First-principles data

## ZnPO3F (space group P-1)
DFT-r2SCAN results
volume: 13.8 A^3/atom

## C20H14O10Zn (space group P-1)
r2SCAN+rVV10 results
average atomic basin volume of zinc from Bader analysis: 8.7 Å3
average atomic basin volume of hydrogen from Bader analysis: 4.7 Å3
average atomic basin volume of carbon from Bader analysis: 9.0 Å3
average atomic basin volume of oxygen from Bader analysis: 15.7 Å3